r2SCAN ΔSCF predicts that Li at an interstitial site neighboring S at the O position (Li_i–S_O) in beta-gallium oxide (charge +1, on the O site with 3 Ga at 1.84 to 1.94 Å, atom: Li with 4 O at 1.77 to 2.18 Å and 3 Ga at 2.29 to 2.61 Å, part of the defect) (remark: such values missed their lab check, which had only other elements) has a Li 1s core-level shift with respect to Li_Ga in the -2 charge state of 2.17 eV, an initial-state Li 1s binding-energy shift with respect to the Li_Ga defect with charge -2 of 2.65 eV and a Li 1s XPS shift due to final-state effects (referenced to lithium substituting for gallium in the -2 charge state) of -0.48 eV.